Simulation summary

- AgGe2As3 in Cc, (010) surface: r2SCAN (remark: perhaps lowered by a distortion) surface energy 0.57 J/m2
- ZrTiAs in Pnma, (210) surface: r2SCAN+rVV10 surface energy 1.91 J/m2
- Zr₄SiAs (102) surface in P4/mcc: r2SCAN surface energy 1.98 J/m2
- thallium titanium oxide (Tl₂Ti₂O₇) in Fd3̄m, (100) facet: r2SCAN (remark: perhaps lowered by a distortion) surface energy 0.81 J/m2
- ZnCu₂SiTe₂Se₂ (001) surface in Fmm2: r2SCAN+rVV10 (remark: may be polar) surface energy 1.01 J/m2
- Sc2Co5B4 in Pbam, (111) surface: r2SCAN surface energy 2.22 J/m2
- intermetallic CaLaIn (112̄3) surface in P6₃/mmc: r2SCAN surface energy 0.95 J/m2
- lead aluminate (100) surface in Ama2: r2SCAN surface energy 1.06 J/m2
- barium indium oxide (Ba₅In₂O₂) in C2/m, (201̄) facet: r2SCAN+rVV10 surface energy 0.51 J/m2
- ThB₂C (112̄3) surface in R3̄m: r2SCAN surface energy 1.76 J/m2
- scandium hafnium nitride (ScHf₅N₄) in C2/m, (112̄) facet: LDA surface energy 1.89 J/m2
- Ge₃As₂Te₆ (0001) surface in R3̄m: r2SCAN+rVV10 surface energy 0.17 J/m2
- magnesium nickel boride (MgNi₃B₂) in P6₄22, (112̄0) facet, without spin polarization: r2SCAN surface energy 2.37 J/m2
- terbium palladium germanide (Tb₂Pd₅Ge₂) in C2/m, (201̄) facet: r2SCAN surface energy 1.39 J/m2
- B2 TcV (221) surface: r2SCAN surface energy 3.46 J/m2
- BaGa(BO3)F2 in P63/m, (11-24) surface: r2SCAN+rVV10 surface energy 1.08 J/m2